Calculated properties

With vdW-DF-C09, we obtain for HfGa2 (001) (I41/amd, no. 141) (d_slab = 6.3 Å) a density of states within about 0.2 eV of the Fermi level of 0.404 states/eV per atom.
With optB88-vdW, we obtain for TaNbAsP (010) (Imm2, no. 44) (d_slab = 8.5 Å) a density of states within about 0.2 eV of the Fermi level of 0.704 states/eV per atom.
Calculations on RuNbO4 (100) (Cmmm, no. 65) (d_slab = 9.7 Å) with optB88-vdW yield a density of states within about 0.2 eV of the Fermi level of 0.793 states/eV per atom.
With optB88-vdW, we obtain for Co2B (101) (I4/mcm, no. 140) (d_slab = 6.4 Å) a density of states within about 0.2 eV of the Fermi level of 1.242 states/eV per atom, a spin polarisation near the Fermi level of -58.59 % and a largest spin moment on one atom of 1.229 μB.